{"formula": "AuAgIn", "sg": "F-43m", "xc": "PET-OMat-S (machine-learned potential)", "volume [Å³ per atom]": 23.1}